Simulation summary

tetragonal Cu2CdSiTe4(110)/orthorhombic Sr2SnS4(100) heterojunction by r²SCAN+rVV10 with HSE06 band edges => band offset VBM(Cu2CdSiTe4) − VBM(Sr2SnS4) 1.14 eV, band offset CBM(Cu2CdSiTe4) − CBM(Sr2SnS4) -1.31 eV
Pt3Fe on amorphous Al2O3 by DFT-r2SCAN (remark: a learned potential made the glass; this method failed a lab check: effective work function on HfO₂) => WF_eff 5.13 eV
cubic Pd3Sn(111)/orthorhombic SiSe2(100) stack by r²SCAN+rVV10 with HSE06 band edges (remark: this method failed a lab check: a barrier's change between two metals on one substrate) => E_c − E_F at the interface 0.505 eV, E_F − E_v at the interface 2.15 eV
Fm-3m CoSi2(111) on F-43m BAs(110) by r²SCAN+rVV10 => minimum atom–atom distance between film and substrate 2.02 Å, interfacial dipole energy 0.180 eV
full-Heusler Co2FeAl(100) deposited on fcc Cu(100) by r²SCAN+rVV10 => work per unit area to separate the interface into two free surfaces 3.24 J/m^2, minimum atom–atom distance between film and substrate 2.32 Å, Φ(Co2FeAl) − Φ(Cu) -0.383 eV
defect chalcopyrite ZnGa2Te4 by r²SCAN+rVV10 => net magnetic moment μ 0.0 μ_B/atom
Mo(110) on ZrN(110) (rock salt structure) by r²SCAN+rVV10 => reversible work per unit area to separate the interface into two free surfaces 3.87 J/m^2, metal–substrate work of adhesion W_a (not exceeding 2σ_metal) 3.87 J/m^2, contact angle 81.6 °, film–substrate separation 2.14 Å
hexagonal Dy(10-10) deposited on monoclinic La2Si2O7(001) by r²SCAN+rVV10 => minimum atom–atom distance between film and substrate 2.23 Å, interfacial dipole energy 1.01 eV
cubic YZn(100) deposited on cubic CaO(100), lattice match 2 by r²SCAN+rVV10 (remark: this method failed a lab check: work of separation) => work per unit area to separate the interface into two free surfaces 1.58 J/m^2
tetragonal ZrH2(101) deposited on hexagonal Ru(0001), lattice match 4 by r²SCAN+rVV10 => work per unit area to separate the interface into two free surfaces 3.58 J/m^2, minimum atom–atom distance between film and substrate 1.82 Å, Φ(ZrH2) − Φ(Ru) -1.21 eV
Zn0.125Cd0.875S0.8125Se0.1875–Zn0.3125Cd0.6875S0.5625Se0.375Te0.0625 heterointerface, strained to Zn0.25Cd0.75Se (001) by HSE06+SOC => band offset CBM(Zn0.3125Cd0.6875S0.5625Se0.375Te0.0625) − CBM(Zn0.125Cd0.875S0.8125Se0.1875) 0.0943 eV, band offset VBM(Zn0.125Cd0.875S0.8125Se0.1875) − VBM(Zn0.3125Cd0.6875S0.5625Se0.375Te0.0625) -0.272 eV, calculated bandgap of Zn0.125Cd0.875S0.8125Se0.1875 1.88 eV, calculated bandgap of Zn0.3125Cd0.6875S0.5625Se0.375Te0.0625 1.70 eV
Fm-3m Ag(100) on P-31m CaSb2O6(10-12) by r²SCAN+rVV10 (remark: this method failed a lab check: work of separation) => work per unit area to separate the interface into two free surfaces 0.968 J/m^2
Ta(110) on top of KCl(110) (rock salt structure) by r²SCAN+rVV10 (remark: this method failed a lab check: a work of adhesion's change between two substrates) => reversible work per unit area to separate the interface into two free surfaces 0.590 J/m^2, metal–substrate work of adhesion W_a (not exceeding 2σ_metal) 0.595 J/m^2, contact angle 142 °
P63/mmc Ru2B3(10-12) on P63mc CdS(10-10) by r²SCAN+rVV10 => minimum atom–atom distance between film and substrate 1.91 Å, interfacial dipole energy 0.00897 eV
zircon-type NbBO4(110)/monoclinic ScNbO4(010) heterojunction by r²SCAN+rVV10 with HSE06 band edges => band offset VBM(NbBO4) − VBM(ScNbO4) 0.242 eV, band offset CBM(NbBO4) − CBM(ScNbO4) -0.591 eV
layered perovskite Ca3Ti2O7(110) deposited on cubic MgAl2O4(111) by r²SCAN+rVV10 => work per unit area to separate the interface into two free surfaces 2.44 J/m^2, minimum atom–atom distance between film and substrate 1.86 Å, interfacial dipole energy -0.282 eV